Calculated properties

a free-standing (111) film of 2 cation layers cut from polar orthorhombic (Pca21) Hf0.5Zr0.5O2, polar axis c, Hf and Zr in alternate planes, with 4 H2O taken up on each face and 1 × (H⁺ taken off on the positive face and H⁺ added on the negative face) per 45 Å² cell; r²SCAN+rVV10 (remark: not checked against measurements); mean metal–OH distance for OH bonded to 2 metal atoms at the positive polar face: 2.19 Å; mean net charge from Bader analysis of OH with 2 cation neighbours on the polarisation's positive face: -0.70 e; mean bond distance of H2O with 1 neighboring cation at the surface with positive polarization charge: 2.30 Å; ⟨q_Bader⟩ for H2O coordinated by 1 cation on the positive polar face: -0.01 e
isolated slab with 5 metal-atom layers built from bulk ferroelectric Pca21 ZrO2 in the (111) orientation, c as the polar axis, uptake of 3 H2O per surface plus transfer of 1 H⁺ from the positive to the negative surface, cell area 46 Å²; r²SCAN+rVV10 (remark: not checked against measurements); mean metal–OH distance for OH bonded to 2 metal atoms at the positive polar face: 2.21 Å; mean net charge from Bader analysis of OH with 2 cation neighbours on the polarisation's positive face: -0.70 e; mean metal–OH distance for OH bonded to 3 metal atoms at the positive polar face: 2.32 Å; mean net charge from Bader analysis of OH with 3 cation neighbours on the polarisation's positive face: -0.71 e
(111) slab in vacuum with 5 cation layers cut from bulk rhombohedral HfO2 (space group R3), indexed on a 5.1 × 5.1 × 5.1 Å cell, with 4 H2O taken up on each face per 44 Å² cell, faces named by its polarization as cut; r²SCAN+rVV10 (remark: not checked against measurements; the film left that phase as it relaxed, and what it became depends on the search); mean metal–OH distance for OH bonded to 2 metal atoms at the positive polar face: 2.17 Å; mean net charge from Bader analysis of OH with 2 cation neighbours on the polarisation's positive face: -0.69 e; mean Bader charge of H2O bound to no cations (at the polarization's positive face): -0.01 e; mean bond distance of H2O with 1 neighboring cation at the surface with positive polarization charge: 2.32 Å; ⟨q_Bader⟩ for H2O coordinated by 1 cation on the positive polar face: 0.01 e